DFT results

| Crystal | Space group | Functional | Result |
|---|---|---|---|
| CaGa2Al2 | P4/nmm, tetragonal | r2SCAN meta-GGA | ⟨q_Bader⟩(Ca) 1.39 e; ⟨q_Bader⟩(Ga) -1.78 e; ⟨q_Bader⟩(Al) 1.09 e |
| Na2PdSe2 | Cmc21 | r2SCAN meta-GGA | ⟨q_Bader⟩(Na) 0.85 e; ⟨q_Bader⟩(Pd) 0.01 e; ⟨q_Bader⟩(Se) -0.85 e |
| Sc3Fe8Al | R3m, rhombohedral | r2SCAN meta-GGA | ⟨q_Bader⟩(Sc) 1.45 e; ⟨q_Bader⟩(Fe) -0.61 e; ⟨q_Bader⟩(Al) 0.49 e |
| Rb2PbP4O12 | I-4, tetragonal | r2SCAN meta-GGA | ⟨q_Bader⟩(Rb) 0.90 e; ⟨q_Bader⟩(Pb) 1.60 e; ⟨q_Bader⟩(P) 3.85 e; ⟨q_Bader⟩(O) -1.57 e |
| V6RuIr | Amm2, orthorhombic | r2SCAN meta-GGA | ⟨q_Bader⟩(V) 0.60 e; ⟨q_Bader⟩(Ru) -1.50 e; ⟨q_Bader⟩(Ir) -2.11 e |
| Ba2Zn5Al3 | P-4m2 | r2SCAN meta-GGA | ⟨q_Bader⟩(Ba) 1.18 e; ⟨q_Bader⟩(Zn) -0.41 e; ⟨q_Bader⟩(Al) -0.10 e |
| Sc4HfRu | P4/mmm, tetragonal | r2SCAN meta-GGA | ⟨q_Bader⟩(Sc) 1.10 e; ⟨q_Bader⟩(Hf) -1.87 e; ⟨q_Bader⟩(Ru) -2.52 e |
| Ir2HfAl | P4/mmm, tetragonal | r2SCAN meta-GGA | ⟨q_Bader⟩(Ir) -1.97 e; ⟨q_Bader⟩(Hf) 1.74 e; ⟨q_Bader⟩(Al) 2.21 e |